Sn2ZnCdTe4 (space group P3m1), 2 + 2 superlattice / r2SCAN+rVV10 / cell volume per atom: 34.7 Å^3/atom
orthorhombic Pb$_{3}$SnS$_{4}$ (space group No. 25) / PET-OMAD-S (machine-learned potential) / cell volume per atom: 25.3 Å^3/atom
rhombohedral ZnInAsSe (space group No. 160) / SevenNet-0 (machine-learned potential) / elastic constant C$_{44}$: 15.62 GPa / maximum zone-centre phonon frequency ω$_{max}$ of the modelled cell: 196.7 cm⁻¹ / VRH Poisson's ratio: 0.324 / polycrystalline P-wave velocity: 3.696 km s⁻¹ / polycrystalline transverse sound velocity: 1.887 km s⁻¹ / elastic-constant Debye temperature T$_{D}$: 210.0 K
orthorhombic Co$_{4}$Pt$_{2}$Cu$_{3}$Ni$_{3}$ (space group No. 25), (1,1) superlattice / PBEsol / crystallographic density D$_{x}$: 11.87 g cm⁻³ / mean nearest-neighbor separation: 2.456 Å / a-axis lattice constant: 2.584 Å / lattice parameter b: 4.122 Å / lattice parameter c: 13.04 Å / average distance d$_{avg}$ from Ni to the 12 nearest atoms: 2.534 Å
tetragonal CaRhO (space group No. 131) / optB88-vdW / calculated E$_{g}$: 0.00 eV
L21 TiCo$_{2}$Si / v2-sregTM / net spin moment: 0.50 μ_B/atom; vs measured: saturation moment per atom 0.49 μB (L2_1)
tetragonal MgMnSe$_{2}$ (space group No. 123), (3,3) superlattice / PBEsol+DMFT (remark: not the ground state) / max. long-lived d moment (PM state): 4.816 μB / largest unscreened (instantaneous) d-shell local moment: 4.835 μB
MoWPt4Pd4 (space group P21/m), 2 + 2 superlattice / MACE-MPA-0 (machine-learned potential) / bulk modulus B$_{0}$: 252 GPa
tetragonal Rh$_{6}$IrPt (space group No. 129), (2,2) superlattice / PET-MAD-S 1.6 (machine-learned potential) / cell volume per atom: 14.0 Å^3/atom
hexagonal ordered Cu$_{5}$Al$_{0.5}$In$_{0.5}$ (space group No. 189), (1,1) superlattice / MACE-MPA-0 (machine-learned potential) / formation energy per atom: -0.05 eV atom⁻¹
TbYCuInC (space group Pmm2), 2 + 2 superlattice / HSE12s / calculated E$_{g}$: 0.00 eV
monoclinic Ba$_{2}$SrMgSe$_{2}$S$_{2}$ (space group No. 10), (2,2) superlattice / r2SCAN / effective mass of electrons: 0.45 m₀